Calculated properties

When F replacing O (F$_\text{O}$) in ordered Hf$_{0.5}$Zr$_{0.5}$O$_2$ (space group Pc) (an ordered alloy, in its lowest form at each charge) is calculated with DFT (r2SCAN) (remark: not checked against measurements), the lowest principal value of the defect elastic dipole, q = -1, Fermi energy at the valence-band maximum (expansion positive) is 0.4 eV, the P$_2$ (principal elastic dipole components ordered P$_1$ ≤ P$_2$ ≤ P$_3$, positive = expansive), q = -1, E$_F$ = E$_{VBM}$ is 5.9 eV and the largest principal value of the elastic dipole tensor in charge state -1 with the Fermi level at the VBM (positive for lattice expansion) is 12.7 eV.

When the B interstitial (B$_\text{i}$) in B3 aluminum arsenide (in the lowest form on its migration path) is calculated with DFT (r2SCAN) (remark: a rival form or path lies close; not checked against measurements), the lowest principal value of the defect elastic dipole, q = +1, Fermi energy at the valence-band maximum (expansion positive) is 6.3 eV, the P$_2$ (principal elastic dipole components ordered P$_1$ ≤ P$_2$ ≤ P$_3$, positive = expansive), q = +1, E$_F$ = E$_{VBM}$ is 6.3 eV and the largest principal value of the elastic dipole tensor in charge state +1 with the Fermi level at the VBM (positive for lattice expansion) is 15.0 eV.

When a hafnium–oxygen divacancy (V$_\text{Hf}$–V$_\text{O}$) in hafnia (space group Pca2$_1$) (in its lowest form at each charge) is calculated with DD-r2SCAN (remark: the supercell may bias an open shell's anisotropy; a doubtful electronic state; not checked against measurements), the lowest principal value of the defect elastic dipole, q = -3, Fermi energy at the valence-band maximum (expansion positive) is 2.9 eV, the P$_2$ (principal elastic dipole components ordered P$_1$ ≤ P$_2$ ≤ P$_3$, positive = expansive), q = -3, E$_F$ = E$_{VBM}$ is 13.5 eV and the largest principal value of the elastic dipole tensor in charge state -3 with the Fermi level at the VBM (positive for lattice expansion) is 15.0 eV.

When As replacing Si (As$_\text{Si}$) in 4H-silicon carbide (in its lowest form at each charge) is calculated with DFT (r2SCAN) (remark: not checked against measurements), the lowest principal value of the defect elastic dipole, q = +1, Fermi energy at the valence-band maximum (expansion positive) is 0.3 eV, the P$_2$ (principal elastic dipole components ordered P$_1$ ≤ P$_2$ ≤ P$_3$, positive = expansive), q = +1, E$_F$ = E$_{VBM}$ is 4.4 eV and the largest principal value of the elastic dipole tensor in charge state +1 with the Fermi level at the VBM (positive for lattice expansion) is 4.4 eV.

We ran hybrid DFT (HSE06) on the Al-B pair (Al$_\text{Si}$–B$_\text{Si}$) in silicon-I (in its lowest form at each charge) and found that its lowest principal value of the defect elastic dipole, q = -1, Fermi energy at the valence-band maximum (expansion positive) is -10.7 eV, its P$_2$ (principal elastic dipole components ordered P$_1$ ≤ P$_2$ ≤ P$_3$, positive = expansive), q = -1, E$_F$ = E$_{VBM}$ is -5.6 eV and its largest principal value of the elastic dipole tensor in charge state -1 with the Fermi level at the VBM (positive for lattice expansion) is -5.6 eV.

We ran HSEsol on a vacancy of In next to a vacancy of O in InGaZnO4 (space group P2/m) (with its cations ordered, in its lowest form at each charge) (remark: the supercell may bias an open shell's anisotropy; not checked against measurements) and found that its lowest principal elastic dipole moment at charge 0 (positive sign: defect expands the lattice) is -1.9 eV, its P$_2$ (q = 0), elastic dipole tensor eigenvalue with P$_1$ ≤ P$_2$ ≤ P$_3$ (positive for expansion) is 4.1 eV and its P$_1$ in the 0 charge state (elastic dipole principal values ordered P$_1$ ≥ P$_2$ ≥ P$_3$, positive for dilatation of the crystal) is 7.8 eV.

We ran hybrid DFT (HSE06) on As replacing Ga (As$_\text{Ga}$) in β-gallium(III) oxide (in its lowest form at each charge) (remark: not checked against measurements) and found that its lowest principal elastic dipole moment at charge 0 (positive sign: defect expands the lattice) is 7.9 eV, its P$_2$ (q = 0), elastic dipole tensor eigenvalue with P$_1$ ≤ P$_2$ ≤ P$_3$ (positive for expansion) is 10.5 eV and its P$_1$ in the 0 charge state (elastic dipole principal values ordered P$_1$ ≥ P$_2$ ≥ P$_3$, positive for dilatation of the crystal) is 12.3 eV.

We ran hybrid DFT (HSE06) on a lanthanum–oxygen divacancy (V$_\text{La}$–V$_\text{O}$) in hexagonal lanthana (space group P$\bar{3}$m1) (in its lowest form at each charge) (remark: the pair may not be bound; not checked against measurements) and found that its lowest principal value of the defect elastic dipole, q = -3, Fermi energy at the valence-band maximum (expansion positive) is 10.5 eV, its P$_2$ (principal elastic dipole components ordered P$_1$ ≤ P$_2$ ≤ P$_3$, positive = expansive), q = -3, E$_F$ = E$_{VBM}$ is 16.4 eV and its largest principal value of the elastic dipole tensor in charge state -3 with the Fermi level at the VBM (positive for lattice expansion) is 18.6 eV.

We ran DFT (r2SCAN) on Mg on Ti's site in α-Ti (space group P63/mmc) (remark: the same calculation in PBEsol missed its lab check) and found that its minimum principal component of the elastic dipole tensor (positive = expansive) is 1.6 eV, its median of the three elastic dipole tensor eigenvalues (positive when the crystal tends to expand) is 1.6 eV and its highest principal component of the elastic dipole tensor, P$_{max}$ (positive for expansion of the host) is 2.7 eV.

When the B interstitial (B$_\text{i}$) in w-aluminum nitride (in the lowest form on its migration path) is calculated with hybrid DFT (HSE06) (remark: not checked against measurements), the lowest principal value of the defect elastic dipole, q = +3, Fermi energy at the valence-band maximum (expansion positive) is -0.9 eV, the P$_2$ (principal elastic dipole components ordered P$_1$ ≤ P$_2$ ≤ P$_3$, positive = expansive), q = +3, E$_F$ = E$_{VBM}$ is -0.9 eV and the largest principal value of the elastic dipole tensor in charge state +3 with the Fermi level at the VBM (positive for lattice expansion) is 31.7 eV.

When the Hf interstitial (Hf$_\text{i}$) in wurtzite zinc(II) oxide (in the lowest form on its migration path) is calculated with hybrid DFT (HSE06) (remark: not checked against measurements), the lowest principal value of the defect elastic dipole, q = +4, Fermi energy at the valence-band maximum (expansion positive) is 20.5 eV, the P$_2$ (principal elastic dipole components ordered P$_1$ ≤ P$_2$ ≤ P$_3$, positive = expansive), q = +4, E$_F$ = E$_{VBM}$ is 30.2 eV and the largest principal value of the elastic dipole tensor in charge state +4 with the Fermi level at the VBM (positive for lattice expansion) is 32.4 eV.

When the B-H pair (B$_\text{Si}$–H$_\text{i}$) in zircon-type hafnium orthosilicate (in its lowest form at each charge) is calculated with DD-r2SCAN (remark: the pair may not be bound; not checked against measurements), the lowest principal value of the defect elastic dipole, q = -2, Fermi energy at the valence-band maximum (expansion positive) is 0.5 eV, the P$_2$ (principal elastic dipole components ordered P$_1$ ≤ P$_2$ ≤ P$_3$, positive = expansive), q = -2, E$_F$ = E$_{VBM}$ is 3.3 eV and the largest principal value of the elastic dipole tensor in charge state -2 with the Fermi level at the VBM (positive for lattice expansion) is 12.6 eV.

We ran DFT (PBEsol) on the Zn–vacancy pair (Zn$_\text{Cu}$–V$_\text{Cu}$) in copper (space group Fm$\bar{3}$m) (in the lowest form on its migration path) (remark: a rival form or path lies close; this method missed its lab check) and found that its minimum principal component of the elastic dipole tensor (positive = expansive) is -2.7 eV, its median of the three elastic dipole tensor eigenvalues (positive when the crystal tends to expand) is -2.3 eV and its highest principal component of the elastic dipole tensor, P$_{max}$ (positive for expansion of the host) is -1.9 eV.

When Si on Ti's site next to a vacancy of Ti in anatase TiO2 (space group I41/amd) (in the lowest form on its migration path) is calculated with DFT (r2SCAN) (remark: a rival form or path lies close; not checked against measurements), the lowest principal value of the defect elastic dipole, q = -4, Fermi energy at the valence-band maximum (expansion positive) is -11.3 eV, the P$_2$ (principal elastic dipole components ordered P$_1$ ≤ P$_2$ ≤ P$_3$, positive = expansive), q = -4, E$_F$ = E$_{VBM}$ is 2.8 eV and the largest principal value of the elastic dipole tensor in charge state -4 with the Fermi level at the VBM (positive for lattice expansion) is 5.4 eV.

We ran DD-r2SCAN on the C-vacancy pair (C$_\text{O}$–V$_\text{O}$) in bixbyite indium(III) oxide (in its lowest form at each charge) (remark: not checked against measurements) and found that its lowest principal elastic dipole moment at charge 0 (positive sign: defect expands the lattice) is 6.3 eV, its P$_2$ (q = 0), elastic dipole tensor eigenvalue with P$_1$ ≤ P$_2$ ≤ P$_3$ (positive for expansion) is 10.7 eV and its P$_1$ in the 0 charge state (elastic dipole principal values ordered P$_1$ ≥ P$_2$ ≥ P$_3$, positive for dilatation of the crystal) is 12.7 eV.

We ran DD-r2SCAN on an aluminum–oxygen divacancy (V$_\text{Al}$–V$_\text{O}$) in alpha-aluminum oxide (in its lowest form at each charge) (remark: the supercell may bias an open shell's anisotropy; not checked against measurements) and found that its lowest principal elastic dipole moment at charge 0 (positive sign: defect expands the lattice) is 2.3 eV, its P$_2$ (q = 0), elastic dipole tensor eigenvalue with P$_1$ ≤ P$_2$ ≤ P$_3$ (positive for expansion) is 6.5 eV and its P$_1$ in the 0 charge state (elastic dipole principal values ordered P$_1$ ≥ P$_2$ ≥ P$_3$, positive for dilatation of the crystal) is 10.9 eV.